DFT results

[r²SCAN+rVV10//rev-vdW-DF2] CCOH on Al/Ru-terminated RuAl(110) (remark: the same calculation in rev-vdW-DF2 missed its lab check; the slab's lower magnetic state isn't used): formation energy (against CH4(g), H2O(g) and H2(g)) = 3.22 eV
[DD-PBE0] O interstitial in an amorphous In-Zn mixed oxide (In:Zn = 5:1 by moles of metal), at a site where it rests at charge 0 as a peroxide ion, with O bonded to In at 2.19 Å, In at 2.20 Å, In at 2.64 Å, and O bonded to In at 2.13 Å, In at 2.29 Å, Fermi level at the conduction band minimum, against ½O2 (remark: a learned potential made the glass; not checked against measurements, and a related check on crystals missed; one site in one model): formation energy (charge -2) = -0.91 eV
[r2SCAN] O-site N near the a-Al2O3/a-In3GaZn2O8 interface, 0.1 Å into the amorphous In3GaZn2O8 from interface 1, at a site bonded to 1 Al + 1 Ga + 1 In, Fermi level at the VBM of amorphous In3GaZn2O8, against N2 molecules and O2 molecules (remark: one site in one model; includes a wider rearrangement of the stack; not converged with the cell's size; an unsure charge correction; its depth differs with its charge; not checked against measurements): formation energy (charge +4) = 0.19 eV
[r²SCAN+rVV10//rev-vdW-DF2] CFO adsorbed on Rh(100) (remark: the same calculation in rev-vdW-DF2 missed its lab check): formation energy (against H2O(g), CH4(g), HF(g) and H2(g)) = 1.22 eV
[r²SCAN+rVV10] interstitial H near the interface of amorphous Al2O3 on monolayer MoS2, 1.0 Å into the amorphous Al2O3 from interface 1, bonded to 1 O at charge +1, bonded to 1 S at charge -1, Fermi level at the VBM of monolayer MoS2, against H2 molecules (remark: one site in one model; not converged with the cell's size; not checked against measurements): formation energy (charge +1) = -1.75 eV
[rev-vdW-DF2] adsorbed PF on Si-terminated Mo5Si3(110) (remark: this method missed its lab check): formation energy (against HF(g), PH3(g) and H2(g)) = -1.40 eV
[optB88-vdW//rev-vdW-DF2] AlCl2 adsorbed on (110)-oriented, Al/Ir-terminated IrAl after prior adsorption of 11.7 F atoms per nm², 1.02 nm² cell (remark: the same calculation in rev-vdW-DF2 missed its lab check on clean surfaces; the surface itself rearranges; an adsorbed state may be short-lived; the layer has a lower arrangement that the search missed; may include a further rebuilding of the surface): formation energy (against Al(s), HCl(g) and H2(g)) = -5.15 eV
[HSE06] Ge on Si's site near the interface of pseudomorphic Si0.75Ge0.25 on Si(001), 0.7 Å into the Si from interface 1, at a site bonded to 4 Si, Fermi level at the VBM of Si0.75Ge0.25, against Ge and Si (remark: one site in one model; not checked against measurements): formation energy (charge 0) = 0.04 eV